First-principles data

Q: What does r²SCAN give for MnPt$_{7}$ (Fm$\bar{3}$m)?
A: The average volume per atom is 15.2 Å³/atom.

Task: estimate the the RPA on the bulk modulus (on r2SCAN's orbitals) result for TiSnO$_{4}$ (P$\bar{4}$2$_{1}$m).
Answer: RPA bulk modulus 217 GPa

Q: What does r²SCAN give for Zr$_{3}$ZnN (Cmcm)?
A: The ΔE$_{f}$ is -1.02 eV atom⁻¹.

Q: What does PBE0 give for HfMoSb$_{4}$ (Cm)?
A: The ΔE$_{f}$ is -0.30 eV atom⁻¹.

Task: estimate the r²SCAN result for SrNiH$_{6}$ (R$\bar{3}$m).
Answer: net spin moment 0.00 μB/atom

Task: estimate the HSE result for Ba$_{4}$Hf$_{3}$O$_{10}$ (I4/mmm).
Answer: average volume per atom 15.4 Å³/atom

Q: What does r²SCAN give for ScZr2N3 (Immm)?
A: The bulk elastic modulus is 248 GPa.

Q: What does r2SCAN+rVV10 give for Hf15SiO32 (P-4m2)?
A: The ΔE$_{f}$ is -3.76 eV atom⁻¹.

Task: estimate the r²SCAN result for TiTa$_{2}$O$_{6}$ (C2/m) (remark: the magnetic order is undecided).
Answer: maximum local magnetic moment 0.52 μ_B, saturation magnetization 0.11 T, unsigned degree of spin polarisation at E$_{F}$ 78 % and energy advantage of parallel spin alignment over the best alternative arrangement 4 meV per magnetic atom

Task: estimate the r2SCAN+rVV10 result for Sr2MgH6 (P-3m1).
Answer: bulk elastic modulus 48 GPa

Task: estimate the r2SCAN+DMFT at 600 K with a fixed double counting result for C1b MnNiSb (double counting: fixed, kelvin: 600).
Answer: magnetic-ion character at the poorer band edge in DMFT, set to 0 if gapless or if a wide band determines the gap 0.00 %

When SrO (Fm-3m) is measured, the cohesive energy is 1002 kJ/mol (atomization energy of the solid, per formula unit).
Task: estimate the AFQMC on cohesion (with the RPA's size correction) result for rock-salt strontium oxide.
Answer: AFQMC atomization energy per atom 5.21 eV atom⁻¹ and relative correlation contribution to the cohesive energy 36.2 %

Q: What does r²SCAN give for Ta3WMo (C2/m)?
A: The shear modulus of elasticity is 79 GPa and the E is 213 GPa.

Q: What does HSE give for Ba$_{2}$P$_{2}$TeO$_{9}$ (P$\bar{1}$)?
A: The calculated E$_{g}$ is 5.15 eV.

Task: estimate the r²SCAN result for Co$_{13}$Pt$_{3}$ (Amm2).
Answer: average volume per atom 11.7 Å³/atom

Task: estimate the r²SCAN result for double perovskite Sr$_{2}$ScSbO$_{6}$ (P2$_{1}$/c).
Answer: calculated E$_{g}$ 4.54 eV